Task: estimate the PBE+D3 result for 3C-SiC in No. 216.
Answer: TO phonon wavenumber at the Brillouin zone centre 794 cm-1
When SiC (F-43m) is measured, the zone-centre TO phonon is 796 cm⁻¹ (3C, bulk value).

Q: What does r²SCAN+D4 give for Ta3N5 in No. 63 (remark: the highest polar mode's)?
A: The TO phonon wavenumber at the Brillouin zone centre is 860 cm-1.

Q: What does DFT-PBEsol give for hausmannite (Mn3O4) (remark: the highest polar mode's)?
A: The TO phonon wavenumber at the Brillouin zone centre is 569 cm-1.

Task: estimate the RPBE result for rock-salt SrO in Fm-3m.
Answer: TO phonon wavenumber at the Brillouin zone centre 172 cm-1
In experiments on it, the zone-centre TO phonon is 229 cm⁻¹.

Task: estimate the vdW-DF3-opt2 result for diamond cubic Sn.
Answer: TO phonon wavenumber at the Brillouin zone centre 176 cm-1 and longitudinal-optical (LO) phonon frequency at the Brillouin zone center 176 cm-1
Experiment gives Sn (Fd-3m) a zone-centre TO phonon of 197 cm⁻¹ (α-Sn, diamond structure, degenerate with LO) and a zone-centre LO phonon of 200 cm⁻¹ (298 K, semiconducting form).

Task: estimate the LAK result for fluorite-type SrF2.
Answer: TO phonon wavenumber at the Brillouin zone centre 240 cm-1
In the lab, SrF2 (Fm-3m) shows a zone-centre TO phonon of 221 cm⁻¹ (fluorite, single crystal, far-infrared reflectivity oscillator fit).

Q: What does DFT-PBE give for K4Nb6O17 in No. 33 (remark: the highest polar mode's)?
A: The TO phonon wavenumber at the Brillouin zone centre is 886 cm-1.

Q: What does r²SCAN+rVV10, harmonic give for rock-salt LaS in Fm-3m?
A: The TO phonon wavenumber at the Brillouin zone centre is 264 cm-1.